Calculations on B<sub>2</sub>H<sub>6</sub> adsorbed on OH-terminated 4H-SiC(0001), with one OH on each top Si atom (molecular adsorption, coverage 1.02 nm⁻²) with rev-vdW-DF2//r2SCAN+rVV10 (remark: not checked against measurements; an idealized termination) yield an E<sub>slab</sub>+ads − E<sub>slab</sub> − E<sub>ads</sub>,free of -0.24 eV.
Calculations on HfCp(NMe2)3 adsorbed on amorphous Si2N2O with 1.7 NH2, 3.4 OH and 3.4 NH per nm² (coverage 0.85 per nm², intact) with ωB97M-V//r2SCAN+rVV10 (remark: not checked against measurements; one small patch, and a learned potential made the glass; the surface is metastable, as it has a lower form) yield an E<sub>slab</sub>+ads − E<sub>slab</sub> − E<sub>ads</sub>,free of -1.04 eV.
Calculations on Hf(NMe2)4 adsorbed on bare TiN(111), ending in Ti (coverage 0.68 per nm², intact) with r2SCAN+rVV10 (remark: this method missed its lab check; the slab's magnetism is unchecked; the slab's magnetism is probably much exaggerated; at best metastable, as a reacted form is lower in r2SCAN+rVV10) yield an E<sub>slab</sub>+ads − E<sub>slab</sub> − E<sub>ads</sub>,free of -3.36 eV.
With rev-vdW-DF2, we obtain for Zr(NMe2)4 adsorbed on bare Mo(110) (molecular adsorption, coverage 0.89 nm⁻²) (remark: the same calculation in r2SCAN+rVV10 missed its lab check) an E<sub>slab</sub>+ads − E<sub>slab</sub> − E<sub>ads</sub>,free of -3.42 eV.